{"compound": "Pd₂As", "space_group": "Cmc2₁, #36", "method": "LDA", "density of electronic states g(E) within roughly 0.4 eV on either side of the Fermi level [states/eV per atom]": 0.382}
{"compound": "GeSb₂SeTe₃", "system": "two-dimensional (2D) nanosheet", "method": "PBE", "remark": "doubtful", "electron affinity (EA) [eV]": 4.07}
{"compound": "BaPbTi₂O₆", "space_group": "Amm2, #38", "system": "+0.75% biaxial strain in the (001) plane", "method": "PBEsol", "unit-cell parameter a [Å]": 7.909, "cell length b [Å]": 5.677, "c lattice constant [Å]": 5.666, "mass density [g/cc]": 7.000, "average distance from each atom to its closest neighbor [Å]": 2.032, "shortest center-to-vertex distance in the Ti coordination polyhedron [Å]": 1.857}
{"compound": "HfZr₃Si₈", "space_group": "Amm2, #38", "method": "PBE", "density of electronic states g(E) within roughly 0.4 eV on either side of the Fermi level [states/eV per atom]": 0.240}